First-principles data

Cu2SiSe3 in C2 | r²SCAN+rVV10 | net magnetic moment μ: 0.00 μ_B/atom
GeSi:Ga (30% Si, N_Ga = 10^19.4 cm⁻³, T_growth = 400 °C) | VASP (PBEsol with hybrid band edges) | log10 of the free hole concentration p in cm⁻³: 19.40 | EA − EV: 0.0186 eV
CmAl₄ in Imma | r²SCAN | formation enthalpy: -0.33 eV atom⁻¹
NaMoO₂(PO₄) in Fddd | DD-r²SCANH with spin-orbit coupling | Eg^dir − Eg (DD-r2SCANH): 0.00 eV
monoclinic AlNbO4 in C2/m | PET-OMat, on slabs that it relaxed and DFT didn't | ⟨γ⟩_Wulff (MLIP-only slab relaxation): 0.75 J/m2 | Wulff area fraction of the predominant crystal form, from slabs optimized solely with a machine-learned interatomic potential: 31 % | Wulff shape flatness (slabs relaxed with an MLIP only): 1.13 | equilibrium morphology elongation from slabs optimized solely with a machine-learned force field: 1 | sphericity of the equilibrium crystal shape (MLIP-only slab relaxation): 0.87
GaSb:Be (N_Be = 10^18.83 cm⁻³, T_growth = 400 °C, anion share = 0.7) | VASP (PBEsol with hybrid band edges) | log10 of the free hole concentration p in cm⁻³: 18.83 | EA − EV: 0.0101 eV | compensating charge density (log10 of the value in cm⁻³): 13.11 | supersaturation Δμ: -0.176 eV
HfNH in R-3m | r²SCAN+rVV10 | formation enthalpy: -1.30 eV atom⁻¹
CsBe₂BS₄ in Ima2 | r²SCAN+rVV10 | formation enthalpy: -1.06 eV atom⁻¹
GaSb grown in a hydrogen ambient (10^−1 bar, 400 °C, anion share 0.8) with Zn at a doping level of 10^19.51 cm⁻³ and given a post-growth anneal at 400 °C | Our DFT code (r²SCAN) (remark: an upper limit) | compensating charge density (log10 of the value in cm⁻³): 12
Cs₂TiI₆ in Fm3̄m | r²SCAN+rVV10 | formation enthalpy: -1.33 eV atom⁻¹
Be₂AsI(0001) surface in P3̄m1 | r²SCAN+rVV10 | VBM depth below vacuum (semi-local functional): 2.59 eV | semilocal electron affinity χ = E_vac − EC: 2.17 eV
AcInGe in P3m1 | r²SCAN | calculated density: 7.76 g/cm3 | cohesive energy: 3.97 eV atom⁻¹ | N(EF): 0.154 per eV per atom
BaY₂NiO₅ in P4/mbm, non-spin-polarized | r²SCAN | bulk elastic modulus: 155 GPa
3C-SiC:NV⁻ (Ge+Ge cap, strain (0, +0.6, 0)%, 2.955% C-13, 0.5% Si-29) | r²SCAN hyperfine tensors | nuclear memory count per defect centre: 0.461
Pd3AuH2 in Cmmm | r²SCAN+rVV10 | calculated density: 12.88 g/cm3 | signed distance to the hull of all other phases (positive above): 39 meV/atom | cohesive energy: 3.71 eV atom⁻¹ | N(EF): 0.27 per eV per atom
Y₂CF₂ in P3̄m1 | HSE06 | computed smallest direct band-gap energy Eg,dir: 2.15 eV
Th₂NiCu in Fm3̄m | r²SCAN | computed band gap: 0.00 eV
ZrPd2 in C2/m, no spin | r²SCAN | formation enthalpy: -0.72 eV atom⁻¹
LaMgNi₄(100) surface in F4̄3m | r²SCAN | work function φ: 3.76 eV
RbLi₄Pb₂Cl₁₃ in P1 | r²SCAN+rVV10 | computed band gap: 1.81 eV
Cd₂SnF₆ in P3̄1m | r²SCAN+rVV10 | effective hole mass mh* along the direction of largest mass: 1.47 m_0 | energy separation between the highest and second-highest valence bands at the VBM k-point: 2.75 eV | closest approach in energy of the next band to the lowest conduction band in the vicinity of the CBM: 3.00 eV | closest approach in energy of the top valence band to the next lower band around the VBM: 2.61 eV
Ba₃Te₂O₉ in P6₃/mmc | r²SCAN | signed distance to the hull of all other phases (positive above): -13 meV/atom
cubic GaN doped with magnesium to a concentration of 10^15 cm⁻³ and annealed at 975 °C after growth at 1020 °C, anion share 1 and a hydrogen pressure of 10^−2 bar | Our DFT code (r²SCAN) (remark: hydrogen from H2 or its compound with the anion, whichever gives it the lower chemical potential) | Fermi level at 300 K: 0.297 eV | EA − EV: 0.127 eV
CaMo₂N₃(011̄2) surface in R3m | r²SCAN+rVV10 | surface energy σ: 1.80 J/m2
YPtGa(210) surface in Pnma | learned potential, on a structure that it relaxed and DFT didn't | MLIP adsorption energy E_ads of C at the MLIP-relaxed geometry: 2.07 eV | MLIP adsorption energy E_ads of O at the MLIP-relaxed geometry: -1.53 eV | adsorption energy of C relative to that of O from a machine-learned potential (structures relaxed with the same potential): 3.61 eV
LaIrGe in I4₁md | r²SCAN+rVV10 | calculated density: 9.96 g/cm3 | cohesive energy: 6.21 eV atom⁻¹ | N(EF): 0.40 per eV per atom
LaCoGe₃(100) surface in I4mm | RPBE | N adsorption energy (RPBE): -0.05 eV
CaPtF₆ in R3̄ | an optimally tuned hybrid (PBE-based) | short-range HFX fraction αSR (tuned): 42.1 % | Wannier function spread (tuning orbital): 2.42 Å²
Gd₂Ni₂Al in Immm, interstitial H (Hᵢ) | r²SCAN | H binding energy (one added atom): 0.47 eV | lattice volume expansion due to a single hydrogen interstitial: 3.1 Å^3 | change in total magnetization of the cell upon insertion of one H atom: -0.03 μB
Ni Σ5(310) with two Cl | Our DFT code (PBE) | interfacial energy of the grain boundary: -2.93 J/m2 | segregation energy E_seg: -2.57 eV per solute | Rice–Wang embrittling potency: 2.16 eV per solute
SmPt₂Si₂ in P4/nmm | r²SCAN | formation enthalpy: -1.19 eV atom⁻¹
Ba₅Pd₄As₄ in Immm | PBEsol | calculated density: 6.73 g/cm3 | N(EF): 0.28 per eV per atom